DFT results

crystal & space group & functional & remark & enthalpy of mixing ΔH$_{mix}$ from the P42/mnm end members VO$_{2}$ and TiO$_{2}$ [meV atom⁻¹] \\
\hline
TiV3O8 & Immm & r²SCAN-L & doubtful: it includes the strain energy of another functional's geometry & 18.54 \\